Simulation summary

methylated amorphous SiO2 (a model of SiOCH), with 2.8 Si-CH3 and 1.4 OH per nm², reaction [C4H9O3P]H* + Ru(EtCp)(dmpd) → [C4H9O3P]Ru(EtCp)* + Hdmpd (Ru(EtCp)(dmpd) = (2,4-dimethylpentadienyl)(ethylcyclopentadienyl)ruthenium) at a full inhibitor layer of butylphosphonic acid (bound by BuPO3H2 + OH* → PC4H10O3* + H2O; 0.7 per nm²), 1.45 nm² cell, gas at 10 Pa; transition-state theory on HSE06-D3(BJ)//r2SCAN+rVV10 (remark: not checked against measurements; from a constrained structure, not a true saddle; one patch of a glass that a learned potential made; the slab may have a lower form; the top may be a constrained point on the way into the layer; with estimated vibrations); log10 of the site-normalized net reaction rate in s⁻¹ at 150 °C, with competing channels neglected: -11.2; log10 of the site-normalized net reaction rate in s⁻¹ at 250 °C, with competing channels neglected: -9.3; log10 of the site-normalized net reaction rate in s⁻¹ at 350 °C, with competing channels neglected: -8.0
bare Ru(0001), reaction Ru(tmm)(CO)3 → Ru(tmm)(CO)3* (between the inhibitors; Ru(tmm)(CO)3 = tricarbonyl(trimethylenemethane)ruthenium) at a full inhibitor layer of butyl(dimethylamino)dimethylsilane (bound by SiMe2(nBu)(NMe2) → SiC8H20N* + ½ H2; 1.9 per nm²), 1.57 nm² cell, gas at 10 Pa; transition-state theory on r2SCAN+rVV10 (remark: not checked against measurements; from a constrained structure, not a true saddle; the inhibitors move aside, over an unknown barrier; the top may be a constrained point on the way into the layer; with estimated vibrations); log10 of the site-normalized net reaction rate in s⁻¹ at 150 °C, with competing channels neglected: -2.2; log10 of the site-normalized net reaction rate in s⁻¹ at 250 °C, with competing channels neglected: -2.1; log10 of the site-normalized net reaction rate in s⁻¹ at 350 °C, with competing channels neglected: -2.0
bare TiN(100), reaction [C5H4N]* + Mo(cht)(CO)3 → [C5H4N]Mo(cht)(CO)2* + CO (Mo(cht)(CO)3 = tricarbonyl(cycloheptatriene)molybdenum) at a full inhibitor layer of pyridine (bound by pyridine → C5H4N* + ½ H2; 4.5 per nm²), less one molecule per cell,, 1.78 nm² cell, gas at 10 Pa; transition-state theory on rev-vdW-DF2//r2SCAN+rVV10 (remark: not checked against measurements; a spectator ligand has slipped on or left its metal; its electronic state is in doubt; with estimated vibrations); log10 of the site-normalized net reaction rate in s⁻¹ at 150 °C, with competing channels neglected: -32.9; log10 of the site-normalized net reaction rate in s⁻¹ at 250 °C, with competing channels neglected: -27.2; log10 of the site-normalized net reaction rate in s⁻¹ at 350 °C, with competing channels neglected: -23.4
amorphous HfO<sub>2</sub> with 6.7 OH per nm², carrying the product of O-H* + MoO<sub>2</sub>Br<sub>2</sub> → O-MoO<sub>2</sub>Br* + HBr, reaction MoO2Br* + H2 → MoHO2* + HBr, 1.19 nm² supercell, gas pressure 10 Pa; transition-state theory on rev-vdW-DF2//r2SCAN+rVV10 (remark: not checked against measurements; one patch of a glass that a learned potential made); log10 of the site-normalized net reaction rate in s⁻¹ at 150 °C, with competing channels neglected: -10.8; log10 of the site-normalized net reaction rate in s⁻¹ at 250 °C, with competing channels neglected: -8.1; log10 of the site-normalized net reaction rate in s⁻¹ at 350 °C, with competing channels neglected: -6.4; log10 of the site-normalized net reaction rate in s⁻¹ at 450 °C, with competing channels neglected: -5.2
bare W(110) slab, reaction HfI4 → HfI3* + I* at a full inhibitor layer of aniline (bound by aniline → C6H6N* + ½ H2; 2.7 per nm²), 1.48 nm² supercell, gas pressure 10 Pa; transition-state theory on r2SCAN+rVV10 (remark: not checked against measurements; a higher saddle may lie on the way; the product can fall back, so it assumes a further step that takes 1 s; with estimated vibrations); log10 of the site-normalized net reaction rate in s⁻¹ at 150 °C, with competing channels neglected: 4.0; log10 of the site-normalized net reaction rate in s⁻¹ at 250 °C, with competing channels neglected: 1.4; log10 of the site-normalized net reaction rate in s⁻¹ at 350 °C, with competing channels neglected: -1.1
bare Cu(111) slab, reaction HfCl4 → HfCl3* + Cl* at a full inhibitor layer of phenol (bound by phenol → C6H5O* + ½ H2; 4.7 per nm²), less one molecule per cell,, 1.48 nm² supercell, gas pressure 10 Pa; transition-state theory on r2SCAN+rVV10 (remark: not checked against measurements; from a constrained structure, not a true saddle; the inhibitors move aside, over an unknown barrier; the product can fall back, so it assumes a further step that takes 1 s; with estimated vibrations); log10 of the site-normalized net reaction rate in s⁻¹ at 150 °C, with competing channels neglected: -7.4; log10 of the site-normalized net reaction rate in s⁻¹ at 250 °C, with competing channels neglected: -8.3; log10 of the site-normalized net reaction rate in s⁻¹ at 350 °C, with competing channels neglected: -8.9